Calculated properties

At the r2SCAN level, SrGeN2 (P212121) shows a volume per atom of 14.3 A^3/atom.
According to DD-r²SCANH with spin-orbit coupling, Sn2TeCl2 (R-3m) has a computed energy gap of 1.88 eV.
According to isotropic Eliashberg theory in r²SCAN, L12 Pt3Pb (Pm-3m) has a T_c obtained from the isotropic Eliashberg equations with the r²SCAN functional of 0.0 K.
According to r2SCAN, sodium bismuthate(V) (Cmcm) has a ΔE_f of -1.23 eV per atom.
According to r²SCAN+rVV10, Li4CuCl5 (C2/c) has a CBM effective mass of 0.63 m_0.
According to r2SCAN, KTeO2F (P21/m) has a magnetic moment of 0.00 μ_B/atom.
At the r2SCAN level, the mercury molybdenum oxide Hg2Mo2O7 (P-1) shows a volume per atom of 18.0 A^3/atom.
According to r2SCAN, Li6Ca2MgO6 (R-3) has a mass density of 2.74 g/cm³, an energy above the lowest-energy combination of other phases of 52 meV atom⁻¹ and a cohesive energy of 4.55 eV per atom.
According to PBE, MoRuBe2 intermetallic (Fm-3m) has a magnetic moment of 0.00 μ_B/atom.
According to HSE06, the lutetium silver selenide LuAgSe2 (I41md) has a computed energy gap of 1.43 eV.
According to r²SCAN+rVV10, the thallium yttrium telluride TlY2Te6 (I4/mmm) has a volume per atom of 31.5 A^3/atom.
According to r²SCAN+rVV10, MgHfCr4Ga2 intermetallic (P4/mmm) has a CBM effective mass of 1.16 m_0.
According to r2SCAN, the cerium rhodium antimonide CeRhSb (P63mc) has a mass density of 8.75 g/cm³, a cohesive energy of 5.03 eV per atom and a DOS at the Fermi level of 1.445 per eV per atom.
According to HSE06, the thallium copper iodide TlCuI2 (I-4m2) has a computed energy gap of 2.46 eV.
At the r2SCAN level, Ca2SnGeTe4 (Cm) shows a ΔE_f of -1.02 eV per atom.
According to HSE06, the strontium zinc oxide SrZn3O4 (I-42m) has a magnetic moment of 0.00 μ_B/atom.